Q: What does r2SCAN give for Sb at the Σ13 (320)[001] STGB in fcc Cu (0.69 nm² per solute atom) (remark: this method missed its lab check)?
A: The segregation energy from a substitutional site in bulk Cu (negative if bound) (most stable site) is -1.00 eV.